Computed values

Mn<sub>Zn</sub> in indium gallium zinc oxide [#160] (ordered structure, charge state +1, 4 unpaired electrons) was studied in HSE06 (partly with r2SCAN force constants) + T-matrix (remark: not checked against measurements; the defect's scattering is probably a little low; a charged defect's resonance can depend on the cell's size; leaves out scattering by the defect's spin or reorientation; the real, disordered material conducts heat much less well), where its lowest resonant phonon-scattering frequency (sharp or broad, from the scattering phase shifts) equals 3.1 THz.
Within HSE06 (partly with r2SCAN force constants) + T-matrix, Sn on Ga's site in wurtzite GaN [P63mc] (charge +1) (remark: not checked against measurements; the defect's scattering is probably a little low; a charged defect's resonance can depend on the cell's size) is found to have a lowest resonant phonon-scattering frequency (sharp or broad, from the scattering phase shifts) of 4.2 THz.
Li<sub>i</sub> in zinc blende Ge<sub>0.5</sub>Si<sub>0.5</sub> (ordered approximant, net defect charge +1 e) was studied in PBEsol (partly with r2SCAN force constants) + T-matrix (remark: not checked against measurements; the real, disordered material conducts heat much less well), where its lowest resonant phonon-scattering frequency (sharp or broad, from the scattering phase shifts) equals 4.4 THz.
Within PBEsol (partly with r2SCAN force constants) + T-matrix, Ca on Sn's site in rutile SnO2 [P42/mnm] (charge -2) (remark: not checked against measurements; the defect's scattering is probably a little low; a charged defect's resonance can depend on the cell's size) is found to have a lowest resonant phonon-scattering frequency (sharp or broad, from the scattering phase shifts) of 5.8 THz.
Within r2SCAN + T-matrix, Cu<sub>i</sub> in diamond (carbon) (neutral charge state with 1 unpaired electron) (remark: not checked against measurements; leaves out scattering by the defect's spin or reorientation; rough, as its electronic state depends on the k-points; rough, as an atom is too loosely held to be harmonic; the force constants are rough) is found to have a lowest resonant phonon-scattering frequency (sharp or broad, from the scattering phase shifts) of 0.79 THz.
Mg<sub>B</sub> in cubic boron arsenide [#216] (charge state -1) was studied in HSE06 (partly with r2SCAN force constants) + T-matrix (remark: not checked against measurements), where its lowest resonant phonon-scattering frequency (sharp or broad, from the scattering phase shifts) equals 3.3 THz.
Se on Si's site in diamond cubic Si [Fd-3m] (charge +2) was studied in PBEsol (partly with r2SCAN force constants) + T-matrix (remark: not checked against measurements; from a small supercell, whose images affect the defect strongly), where its lowest resonant phonon-scattering frequency (sharp or broad, from the scattering phase shifts) equals 6.8 THz.
In<sub>Ga</sub> in α-gallium(III) oxide (electrically neutral) was studied in r2SCAN + T-matrix (remark: not checked against measurements), where its lowest resonant phonon-scattering frequency (sharp or broad, from the scattering phase shifts) equals 4.1 THz.
Within PBEsol (partly with r2SCAN force constants) + T-matrix, Ni<sub>C</sub> in 4H-silicon carbide (4H structure, k site of the C sublattice, charge-neutral defect) (remark: not checked against measurements; from a small supercell, whose images affect the defect strongly) is found to have a lowest resonant phonon-scattering frequency (sharp or broad, from the scattering phase shifts) of 3.6 THz.
Within HSE06 (partly with r2SCAN force constants) + T-matrix, Cl<sub>O</sub> in bromellite (beryllium oxide) (charge state +1) (remark: not checked against measurements; the defect's scattering is probably a little low; a charged defect's resonance can depend on the cell's size) is found to have a lowest resonant phonon-scattering frequency (sharp or broad, from the scattering phase shifts) of 7.9 THz.
C<sub>Al</sub> in wurtzite aluminum nitride (neutral defect with 1 unpaired electron, carbon relaxed off-center) was studied in HSE06 (partly with r2SCAN force constants) + T-matrix (remark: not checked against measurements; leaves out scattering by the defect's spin or reorientation), where its lowest resonant phonon-scattering frequency (sharp or broad, from the scattering phase shifts) equals 6.5 THz.
Within PBEsol (partly with r2SCAN force constants) + T-matrix, Fe<sub>i</sub> in wurtzite indium nitride (+2 charge state with 4 unpaired e⁻) (remark: not checked against measurements; the defect's scattering is probably a little low; a charged defect's resonance can depend on the cell's size; leaves out scattering by the defect's spin or reorientation; the host's gap nearly or wholly closes in this functional) is found to have a lowest resonant phonon-scattering frequency (sharp or broad, from the scattering phase shifts) of 4.3 THz.
Within PBEsol (partly with r2SCAN force constants) + T-matrix, Zn-site vanadium in wurtzite zinc oxide [#186] (charge state +3) (remark: not checked against measurements; the defect's scattering is probably a little low; a charged defect's resonance can depend on the cell's size) is found to have a lowest resonant phonon-scattering frequency (sharp or broad, from the scattering phase shifts) of 2.4 THz.
Within PBEsol (partly with r2SCAN force constants) + T-matrix, Sb<sub>B</sub> in c-boron nitride (q = +1, 1 unpaired spin) (remark: not checked against measurements; the defect's scattering is probably a little low; a charged defect's resonance can depend on the cell's size; leaves out scattering by the defect's spin or reorientation; from a small supercell, whose images affect the defect strongly) is found to have a lowest resonant phonon-scattering frequency (sharp or broad, from the scattering phase shifts) of 3.6 THz.